Computed values

Formula & Case & Method & Remark & Fermi contact term of the ¹H hyperfine interaction [MHz] & ¹H HFCC (smallest-magnitude principal component) [MHz] & ¹H HFCC (intermediate-magnitude principal component) [MHz] & Principal hyperfine parameter A$_{ii}$ of ¹H (largest in magnitude) [MHz] \\
\hline
a-InGaZnO$_{4}$ at a low density of 5.53 g/cm³ & H atom (neighbours Ga at 1.67 Å (which has 4 O), In at 2.00 Å (5 O); nearest O at 2.46 and 2.53 Å) at an O vacancy holding one H (charge 0; as H on metal; the missing O was bonded to 3 In and 1 Ga; nearest metals Ga at 1.9 Å, In at 2.3 Å, In at 2.5 Å, In at 2.8 Å and In at 2.9 Å) & HSE06 on r2SCAN geometries & not checked against measurements; a learned potential made the glass; this form is never the stable one in HSE06 & 18.7 & 16.8 & 17.6 & 21.9 \\